Simulation summary

formula, symmetry, system, theory, result
SnGeC14, P-4m2, -1% biaxial strain in the (001) plane, DFT (LDA), total energy per atom referenced to zero strain 3.475 meV/atom; average in-plane stress (tensile positive) -7.749 GPa
cubic O3SrTi, -, uniaxial strain ε = +0.75% along [111], DFT (PBE), total energy per atom referenced to zero strain 0.532 meV/atom; σ_uniaxial (tensile > 0) 2.013 GPa
rhombohedral Au4Li, R-3m, "biaxial ε∥ = -0.5%, (0001) plane", SevenNet-l3i5 (machine-learned potential), total energy per atom referenced to zero strain 0.511 meV/atom; average in-plane stress (tensile positive) -0.998 GPa
rhombohedral Li2NbO6Ta, R3, "biaxial ε∥ = -1.5%, (0001) plane", DFT (PBE), total energy per atom referenced to zero strain 3.928 meV/atom; average in-plane stress (tensile positive) -3.485 GPa
tetragonal CdIn2Se4, P-42m, +6.75% shear deformation between [110] and [001], DFT (PBEsol), total energy per atom referenced to zero strain 8.673 meV/atom; τ_shear 1.449 GPa
rutile HfO2, -, "biaxial ε∥ = +3.6%, (001) plane", DFT (LDA), total energy per atom referenced to zero strain 36.89 meV/atom; average in-plane stress (tensile positive) 13.05 GPa
trigonal C4MoSi2W, P3m1, "biaxially strained by +1% in the (0001) plane, cell otherwise fixed", PET-OMAD-S (machine-learned potential), total energy per atom referenced to zero strain 3.415 meV/atom; average in-plane stress (tensile positive) 4.678 GPa
KBBF (KBe2BO3F2), R32, -1.5% biaxial strain in the (0001) plane, PET-MAD-S 1.6 (machine-learned potential), total energy per atom referenced to zero strain 4.667 meV/atom; average in-plane stress (tensile positive) -4.229 GPa
rhombohedral AsIn2P, R3m, "biaxial ε∥ = -3%, (0001) plane", PET-OMat-S (machine-learned potential), total energy per atom referenced to zero strain 18.59 meV/atom; average in-plane stress (tensile positive) -3.707 GPa
hexagonal MgTe4Y2, P-6m2, "biaxial ε∥ = +2%, (0001) plane", MACE-MPA-0 (machine-learned potential), total energy per atom referenced to zero strain 5.936 meV/atom; average in-plane stress (tensile positive) 1.137 GPa
ZrSnS2Se2, C2, -1.5% uniaxial strain along [010], DFT (PBE), total energy per atom referenced to zero strain 0.181 meV/atom; σ_uniaxial (tensile > 0) -0.128 GPa
Fe2Co2N, P4/mmm, -2.4% biaxial strain in the (001) plane, PET-OMat-S (machine-learned potential), total energy per atom referenced to zero strain 13.48 meV/atom; average in-plane stress (tensile positive) -8.557 GPa